First-principles data

We ran DFT-PBEsol on Ag3 Li2 (I4/mmm) ((001) plane strained biaxially by +2.4%) (remark: doubtful: the k-mesh, or the interpolation on it, may be too coarse) and found that its density of states within about 0.2 eV of the Fermi level is 0.283 states/eV per atom.